HgAlBSnO₆ [R3] | SevenNet-l3i5 (machine-learned potential) | average volume per atom 12.5 Å3/atom
Pd₃AgZn [C2/m], Cd_Ag, sublattice concentration 1/6 | r²SCAN | density of electronic states g(E) within roughly 0.4 eV on either side of the Fermi level 0.372 states/eV per atom
TaV₃Cu₂ [Amm2] | GGA-PBEsol | heat of formation 0.05 eV atom⁻¹
(100) Mo₂PtPd₆ surface [C2/m], 11.0-Å-thick slab | r²SCAN | electron work function 4.44 eV